DFT results

formula & symmetry & system & functional & remark & result \\
\hline
amorphous indium-zinc oxide (5:1 In:Zn) & - & In atom (with a share of the trapped electrons; neighbours O at 2.14, 2.16, 2.17 and 2.18 Å; nearest metal In at 3.05 Å; 5.47 Å from the defect) at interstitial H (charge -1; as a hydroxyl; nearest metals In at 2.6 Å, In at 2.7 Å, In at 2.7 Å, In at 3.0 Å and In at 3.1 Å) & DFT-r2SCAN & a learned potential made the glass; it may ionize in a larger cell; metals trap two of the electrons, and in HSE06 such forms are almost never as stable as charge +1; includes a lasting rearrangement of the glass & sphere-projected s population difference for the same atom (defective minus defect-free) 0.07 \\
LaF3(0001) & - & ligand transfer F* + TiBr4 → Br* + TiFBr3, which hands Br to a top La atom (originally bonded to 9 F), 1.33 nm² cell & r²SCAN+rVV10 & other bonds change too; the saddle may be that of another motion & bromine-lanthanum distance in the transition-state geometry, for the bond that forms 3.15 angstrom; titanium-fluorine distance in the transition-state geometry, for the bond that forms 1.96 angstrom; titanium-bromine distance in the transition-state geometry, for the bond that breaks 2.57 angstrom; fluorine-lanthanum distance in the transition-state geometry, for the bond that breaks 4.01 angstrom; lower bound on the imaginary frequency of the transition state 33 cm^-1 \\
cubic AlNi & #221 & Zn randomly substituted for Al, Al-site fraction 24%, overall site fraction 11.8/100 & r²SCAN on PBEsol geometries & - & rough proportion of the projected density of states (PDOS) at the Fermi energy due to nickel 90 %; rough proportion of the projected density of states (PDOS) at the Fermi energy due to aluminum 6 %; rough proportion of the projected density of states (PDOS) at the Fermi energy due to zinc 4 % \\
hydroxylated ZnO(10$\bar{1}$0) surface of wurtzite with 3.0 terminal OH, 3.0 bridging OH and 3.0 H$_2$O molecules per nm² & - & Cl atom (in BCl2; bonded to B; accepting an H bond from O; one of 2 alike) of the adsorbed product of the step O-H* + BCl3 → O-BCl2* + HCl, adsorbate coverage of 0.75 per nm² & r²SCAN+rVV10 & the product may have lower forms & bonded Cl–B distance 1.90 angstrom; H···A hydrogen-bond length (accepted from O) 2.40 angstrom; vertical distance above the highest heavy atom of the adsorbate-free surface 0.9 angstrom \\
interstitial H near the interface of Al2O3 on Al0.25Ga0.75N(0001) & - & 2.4 Å into the Al0.25Ga0.75N from interface 2, the N face, (000-1), of Al0.25Ga0.75N against Al2O3, bonded to 1 N at charge +1, bonded to 2 Al + 1 Ga at charge -1 & DFT-HSE06 & one site in one model & net spin magnetic moment in charge state 0 1 μB; IAO atomic charge of H for the defect in charge state 0 0.04 e; highest Hirshfeld atomic spin density, on H, q = 0 0.34 μB \\
α-cristobalite SiO2(101) with 4.9 single silanols per nm² & - & band of the bend of OH bonded to Si (mixed with the Si-O stretch of OH bonded to Si; motion of the slab's own bonds; 2 modes per cell) at the reacting site before the step O-H* + SiMe3(NMe2) → O-SiMe3* + HNMe2, 1.6 nm² cell & r²SCAN+rVV10 & not checked against measurements & out-of-plane IR intensity per cell 2.2 km/mol \\
O vacancy near the interface of amorphous Al$_2$O$_3$ on the (001) surface of bixbyite In$_2$O$_3$ & - & a-Al$_2$O$_3$ side, 5.1 Å from interface 2, site with 3 Al nearest neighbors & HISS & one site in one model; shallow levels aren't counted; a nearby site is lower; a lower state of another sort isn't counted; the defect moves or rebonds away from this site; a lower structure may be missing & q (stable for all E$_F$ in the bixbyite In$_2$O$_3$ gap) 2 e \\
alpha-GaN & - & defect pair of a vacant N site and an O-for-N substitution, spin magnetic moments of 0 and 1 μB in charge states +2 and +1, respectively, metastable in charge state +2 & r²SCAN + one-dimensional multiphonon theory with HSE06 coupling & the pair isn't bound at some charges; such values missed their lab check badly, and real capture can be far faster & electron capture cross section by direct multiphonon emission at 300 K for the defect in charge state +2 6.3e-14 cm² \\